Calculated properties

| Compound | Symmetry | Case | Functional | Remark | Result |
|---|---|---|---|---|---|
| In_Si point defect close to the interface of amorphous SiO2 on amorphous InGaZnO4 | - | site in the amorphous SiO2 film, 5.5 Å off interface 1, CN = 4 (O) | HISS | one site in one model; involves a charge at which the stack's own anions bond to each other; the same calculation in HSE06 missed its lab check | transition level above valence band of amorphous InGaZnO4 (+1/0) 1.19 eV |
| non-crystalline Na2Si2O5 | - | reaction Si-O + HF → Si-F + H-O of one molecule with one Si-O bond, representative scissile bond of 1.61 Å, attacked Si center 4-fold coordinated by O, departing O 2-fold by Si with a bond angle of 162° | r2SCAN on r2SCAN+rVV10 geometries | barely checked against measurements; a learned potential made the glass; other bonds change too; probably about 0.2 eV too low, to judge by coupled cluster on molecules; the search is unsure in glasses with a metal; includes the molecule's move from another atom, where it may react more easily; leaves out any barrier to the bond's final parting; a higher saddle may lie on the way | activation barrier (from the molecule's lowest state beside the bond) 0.98 eV |
| bixbyite diindium trioxide | Ia-3, #206 | Cd_In, charge 0, spin 1/2, on the In site with 6 O at a mean 2.19 Å, about C2 symmetry, nucleus: In with 6 O at 2.14 to 2.23 Å, 4.33 Å from the atom with the most spin, mean of 2 alike | DFT-HSE06 | - | net spin on the atom (in its Voronoi cell) -0.002 electrons; net s spin on the atom (in its PAW sphere) -0.001 electrons; net p spin on the atom (in its PAW sphere) -0.001 electrons |
| bulk GaAs (F-43m) in which 3.12% of the gallium sites are occupied by scandium (impurity density 6.9×10²⁰ cm⁻³) | - | neutral dopants in a periodic supercell, undoped r2SCAN lattice parameters, without SOC | DFT-r2SCAN | not checked against measurements | shift of the valence band edge on doping (aligned at the host's cores) -0.073 eV; spectral weight kept by the valence band edge 96 %; share of the valence band edge on Sc 4.0 %; shift of the conduction band edge on doping (aligned at the host's cores) 0.047 eV; spectral weight kept by the conduction band edge 91 %; share of the conduction band edge on Sc 0.1 % |